B3LYP run on ZrPdS4 [P2/m], +2.4% biaxial strain in the (100) plane, other dimensions held finished: theoretical Eg = 1.03 eV
SevenNet-0 (machine-learned potential) run on La2 Lu1 O6 Y1 [Pm] finished: V/N = 15.4 Å³ per atom
PET-OMat-S (machine-learned potential) run on Al1 Ce1 Sn1 [I41md], (001) in-plane biaxial strain of -0.8% finished: E(ε) − E(0) = 0.822 meV atom⁻¹, avg. in-plane stress (+ = tension) = -0.531 GPa
PET-OMat-S (machine-learned potential) run on cristobalite-type boron arsenate, (001) in-plane biaxial strain of -1.5% finished: E(ε) − E(0) = 1.119 meV atom⁻¹, avg. in-plane stress (+ = tension) = -1.002 GPa